| Formula | Functional | Remark | log10 of the effective first-order rate constant in s⁻¹ for 100 Pa of coreactant at 200 °C | log10 of the effective first-order rate constant in s⁻¹ for 100 Pa of coreactant at 300 °C | log10 of the effective first-order rate constant in s⁻¹ for 100 Pa of coreactant at 400 °C |
|---|---|---|---|---|---|
| gas-phase reaction MoF6 + H2O → MoF5(OH) + HF | transition-state theory on ωB97M(2)//PBE0-D3(BJ) | not checked against measurements; the barrier from the reactants' complex may be much higher | -5.2 | -3.8 | -2.8 |